Calculated properties

According to harmonic transition-state theory on optB88-vdW//rev-vdW-DF2, splitting of CHCHCHCHCHC* into CHCHCHC* and C₂H₂* on Al-terminated γ-TiAl(110) (remark: the same calculation in rev-vdW-DF2 missed its lab check on barriers) has a log₁₀ of the forward rate constant kf (s⁻¹) at 200 °C of 4.4, a log₁₀ of the forward rate constant kf (s⁻¹) at 300 °C of 6.0, a log₁₀ of the forward rate constant kf (s⁻¹) at 400 °C of 7.2 and a log10(k_rev/s⁻¹) at 300 °C, per site at unit coverages of -0.4.
According to r²SCAN, Heusler Cu₂ZrAl (remark: not checked against measurements) has a resistivity–mean free path product, constant-λ approximation of 12.3 ×10⁻¹⁶ Ω m².
At the LAK on r²SCAN geometries level, an In atom (bonded to 6 O; 3.36 Å from the defect) (the higher in coupling of 2 such) at an O vacancy holding two H (charge 0; as two H on metals; the missing O was bonded to 2 Ga and 1 Zn; nearest metals Ga at 1.9 Å, Zn at 2.1 Å, Ga at 2.2 Å, In at 3.4 Å and Ga at 3.7 Å) in low-density amorphous structure of InGaZnO₄ at 5.24 grams per cubic centimetre (remark: such values missed their lab check, which had only other elements; a learned potential made the glass) shows a QCC C_Q for In-115 of -263 MHz.
According to HSE06 on r²SCAN geometries, an O atom (bonded to 2 Ga and 1 Zn; 2.70 Å from the defect) at an O vacancy holding one H (charge -1; as H on metal; the missing O was bonded to 2 Ga and 1 Zn; nearest metals Ga at 1.3 Å, Ga at 2.0 Å, Zn at 2.1 Å, Ga at 3.1 Å and Ga at 3.3 Å) in amorphous Ga-Zn oxide (Ga:Zn = 2:1) (remark: such values missed their lab check; a learned potential made the glass; metals trap two of the electrons, and in HSE06 such forms are almost never as stable as charge +1) has an electric quadrupole coupling constant C_Q of the O-17 nucleus of 5.18 MHz.
At the optB88-vdW//rev-vdW-DF2 level, the reaction Ru(Cp)* + O* → Ru* + cyclo[CH(O)CHCHCHCH]* on Ru(10-15) (remark: this method puts whole depositions too far uphill) shows a reaction energy for separately adsorbed reactants and products of 1.71 eV.
At the scalar-relativistic MP2 level, a free pair of neutral rhodium and barium atoms (lowest electronic state found, unrestricted calculation) (remark: unlike r2SCAN's) shows a net unpaired electron count at an internuclear distance of 0.6 Å of 5 and a net unpaired electron count at an internuclear distance of 0.8 Å of 1.
At the r²SCAN+rVV10 level, a free-standing (011) slab of polar orthorhombic (Pca21) ZrO₂ with 8 cation layers (polar axis [001], substitutions of 2 Cl for one O, 1 per side per 38 Å², surfaces named by the polarization before relaxation) (remark: not checked against measurements; the film left that phase as it relaxed, and what it became depends on the search; the k-mesh can miss a band edge) shows an ionization energy (IE) of the surface toward which the polarization points of 8.27 eV, an ionisation energy I of the surface with negative bound charge of 8.26 eV, an electron affinity of the positive polar surface of 4.27 eV, an electron affinity χ of the negatively poled surface of 4.27 eV and a computed bandgap energy (counting any surface states) of 4.0 eV.
According to PW6B95-D3(BJ)//ωB97X-D3(BJ), the post-reaction complex of the silylation RhCl(PF₃)₂ + Si₂H₆ → Rh(SiH₃)(PF₃)₂ + SiH₃Cl in the gas phase (multiplicity: singlet) (remark: not checked against measurements) has a H_rel (298 K, separated reactants as zero) of -137.3 kJ/mol.